formula; space group; case; functional; remark; result
w-AlN; -; calcium at the aluminum position next to a missing nitrogen atom, net spin moment: 0 μB for charge +2, 1 μB for charge +1; DFT (r2SCAN); -; "ΔQ in the one-dimensional configuration coordinate diagram (+2/+1) 2.62 amu^½ Å; maximum ionic displacement between the +2 and +1 charge states 0.30 Å"
4H-SiC; -; missing silicon atom next to the fluorine interstitial, at the k site of Si, total magnetic moment 2 μ_B for q = -1 and 1 μ_B for q = -2; DFT (r2SCAN); the spin is unsure; "ΔQ in the one-dimensional configuration coordinate diagram (-1/-2) 1.04 amu^½ Å; maximum ionic displacement between the -1 and -2 charge states 0.18 Å"
diamond cubic Si; Fd-3m; indium on a lattice site next to the iron interstitial, net spin moment: 4 μB for charge +1, 3 μB for charge 0; HISS; -; "ΔQ in the one-dimensional configuration coordinate diagram (+1/0) 1.26 amu^½ Å; maximum ionic displacement between the +1 and 0 charge states 0.07 Å"
monoclinic ZrO2; -; iridium at the zirconium position, net spin moment: 2 μB for charge +1, 1 μB for charge 0; hybrid DFT (HSE06); the spin is unsure; "ΔQ in the one-dimensional configuration coordinate diagram (+1/0) 1.64 amu^½ Å; maximum ionic displacement between the +1 and 0 charge states 0.11 Å"
tetragonal SrTiO3; -; silver at the titanium position, net spin moment: 0 μB for charge +1, 1 μB for charge 0; DD-r2SCAN; "the same atoms are lower as another defect; one charge is never the lowest (negative U); depends on the cell's size; may include a distortion of the host itself"; "ΔQ in the one-dimensional configuration coordinate diagram (+1/0) 1.91 amu^½ Å; maximum ionic displacement between the +1 and 0 charge states 0.15 Å"
beta-Ga2O3; -; hydrogen interstitial next to an oxygen interstitial, M_tot = 1 μ_B at q = 0, M_tot = 0 μ_B at q = -1, metastable state at q = -1; DD-r2SCAN; one charge is never the lowest (negative U); "ΔQ in the one-dimensional configuration coordinate diagram (0/-1) 4.03 amu^½ Å; maximum ionic displacement between the 0 and -1 charge states 0.36 Å"
zinc-blende GaAs; F-43m; carbon interstitial, M_tot = 1 μ_B at q = +1, M_tot = 2 μ_B at q = 0, metastable state at q = +1; DD-r2SCAN; the spin is unsure; "ΔQ in the one-dimensional configuration coordinate diagram (+1/0) 1.54 amu^½ Å; maximum ionic displacement between the +1 and 0 charge states 0.06 Å"
N on O's site near the interface of amorphous HfO2 on amorphous InGaZn4O7; -; 6.5 Å into the amorphous InGaZn4O7 from interface 2, at a site bonded to 1 Ga + 1 In + 2 Zn; hybrid DFT (HSE06); "one site in one model; the glass itself may hold the carrier; includes a wider rearrangement of the stack; not converged with the cell's size; an unsure charge correction; this method missed its lab check; includes rebonding"; ΔQ = (Σ m_i ΔR_i²)^½ between charge states +5 and -1 47.6 amu^½ Å